Simulation summary

Crystal, Theory, Remark, Distance to the nearest Mo atom (at its lowest site) [Å], Height above the clean surface's outermost atom (at its lowest site) [Å], Bader charge (at its lowest site) [e], Magnitude of its Hirshfeld spin moment (at its lowest site) [μB]
lone Mo adatom on an Sn-doped Mo(110) surface (1/4 of top-layer sites substituted), r2SCAN+rVV10, the added element's arrangement is assumed, 2.41, 1.24, -0.05, 0.00